DFT results

Calculations on Y₃Gd₅O₁₂ in #24 with HSE yield a calculated E_g of 5.3 eV.
With r²SCAN, we obtain for a (221)-oriented sodium bismuth sulfide surface in #15 a surface energy of 0.3 J/m2.